Calculated properties

Task: estimate the r2SCAN meta-GGA result for triclinic S32 V17 in P-1.
Answer: bulk modulus K 40 GPa

Task: estimate the r2SCAN+U result for monoclinic Fe1 La2 Na1 O6 in P2_1/c.
Answer: bulk modulus K 109 GPa

Task: estimate the r2SCAN meta-GGA result for rhombohedral Au7 C4 Ta6 in R-3m.
Answer: bulk modulus K 200 GPa

Q: What does r2SCAN meta-GGA give for orthorhombic Al1 Am1 N2 in Fdd2?
A: The bulk modulus K is 131 GPa.